Within DD-r²SCAN, zinc at a substitutional site next to zinc at a substitutional site in silicon (charge-state-specific ground-state geometry) (remark: the spin is unsure) is found to have a (0/−1) acceptor level above the valence band of 0.33 eV, a shift per unit pressure of the (0/-1) defect level measured from the valence band edge, E$_T$ − E$_V$ of 1 meV/GPa and a d(E$_C$ − E$_T$)/dp, 0/-1 level of -18 meV/GPa.